{"compound": "C13H9ClN4OS", "space_group": "P-1, triclinic", "method": "r2SCAN+rVV10 shifted to the HSE06 gap", "refractive index at 589 nm in a direction 18° from the b axis": 1.76, "n(589 nm) at 34° from the a axis": 1.94, "refractive index at 44° from [001] at a wavelength of 589 nm": 2.11}
{"compound": "Lu3O2F5", "space_group": "Pnma", "method": "r2SCAN shifted to the HSE06 gap", "a-axis refractive index at 589 nm": 1.75, "n_b(589 nm)": 1.73, "real part of the refractive index for E ∥ c at 589 nm": 1.73}
{"compound": "AmSi2O2N2", "space_group": "P1", "method": "r2SCAN shifted to the HSE06 gap", "refractive index at 589 nm normal to the ac plane": 2.10, "a-axis refractive index at 589 nm": 2.34, "refractive index at 589 nm normal to the ab plane": 2.97}
{"compound": "Cs2PuI5Cl", "space_group": "I4mm", "method": "r2SCAN+rVV10 shifted to the HSE06 gap", "ordinary refractive index at 589 nm": 1.80, "real part of the refractive index for E ∥ c at 589 nm": 1.58}